Within r2SCAN molecular dynamics, the recoil ejection of HfF from the surface of reconstructed clean m-HfO₂(001) surface, subsequently with O exchanged for 2 F (0.9 per nm²) (23.85 eV recoil along the outward surface normal applied to HfF as a unit, bridging ligands included, 6 Hf-O and 1 F-Hf surface bonds, Hf 1.42 Å beneath the topmost atom, 1.06 nm² supercell, T = 0 K, single MD trajectory, fragment taken as the kicked atoms with any ligands carried along, less any that detached) is found to have a backward pull on the departing fragment at 10.56 fs of 7.71 eV/Å, a backward pull on the departing fragment at 22.54 fs of 5.85 eV/Å, a backward pull on the departing fragment at 35.19 fs of 4.86 eV/Å, a backward pull on the departing fragment at 48.82 fs of 4.64 eV/Å, a backward pull on the departing fragment at 64.29 fs of 5.27 eV/Å and a backward pull on the departing fragment at 80.13 fs of 3.04 eV/Å.